Calculated properties

Ni2SeO (space group Fmmm) by r²SCAN → mean distance from Se to its 4 nearest neighbours 2.203 Å
GaBP2 (space group P-4m2) by evGW0@r²SCAN → calculated smallest direct gap 1.652 eV
ZnMgO2 (space group C2/m), [010] axis strained uniaxially by -2% by r²SCAN → energy relative to the unstrained cell 3.462 meV/atom, uniaxial stress, positive in tension -5.784 GPa
H4NiO2Br2 (space group C2/m) by r²SCAN → lowest optical phonon at the zone centre (negative if imaginary) -215.3 cm⁻¹